Calculated properties

r2SCAN meta-GGA predicts that CuCdGaS3 (Cm) has a lowest optical phonon at the zone centre (negative if imaginary) of 57.82 cm⁻¹.

HSE06 hybrid DFT gives Ga4Co3Mn (P4/mmm) (uniaxial strain ∥ [001]: +1%) a net magnetic moment of 0.87 μB per atom.

rVV10 gives MgSiS3 (R-3) (remark: without LO-TO splitting) a highest zone-center phonon frequency of 433 cm⁻¹.

r2SCAN meta-GGA gives TlPbGaCl6 (P3) a formation energy of -1.30 eV per atom.